Simulation summary

a-Si3N4 with an areal density of 4.3 per nm² for NH2 and 4.3 per nm² for NH, reaction Hf(NEtMe)4 → HfC12H32N4* (in which the surface's N-Si bond parts; Hf(NEtMe)4 = tetrakis(ethylmethylamido)hafnium), lateral cell area 2.33 nm², under 10 Pa of gas
functional: transition-state theory on rev-vdW-DF2//r2SCAN+rVV10
remark: this method missed its lab check on sticking probabilities; its edge-sharing tetrahedra may be unusually reactive; one patch of a glass that a learned potential made; other bonds change too; the slab has a lower form; with estimated vibrations
log10 k_fwd (k_fwd in s⁻¹, adsorbed reactant) at 250 °C: -0.4

a-SiO2 with an OH site density of 4.1 sites/nm², reaction O-H* + HfCp2Cl2 → O-Hf(C5H5)Cl2* + CpH (HfCp2Cl2 = dichlorobis(cyclopentadienyl)hafnium) at a full inhibitor layer of bis(dimethylamino)dimethylsilane (bound by SiMe2(NMe2)2 + H* → SiC4H12N* + C2H7N; 2.1 per nm²), less one molecule per cell,, lateral cell area 1.45 nm², under 10 Pa of gas
functional: transition-state theory on HSE06-D3(BJ)//r2SCAN+rVV10
remark: not checked against measurements; one patch of a glass that a learned potential made; the reference layer relaxed to a lower form; the slab has a lower form; with estimated vibrations
log10 k_fwd (k_fwd in s⁻¹, adsorbed reactant) at 250 °C: -2.1